First-principles data

Calculations on the TiC/AlN/GaN heterostructure with a 14-monolayer AlN barrier under −1% strain with PBE (remark: planes in order from the GaN) yield a carrier density per unit area of 14.2 10¹²/cm², an average barrier height of 2.13 eV, a lowest buckling distance among the nitride planes of 0.59 Å, an electron gas depth of 13.1 Å and a sub-band separation of 0.328 eV.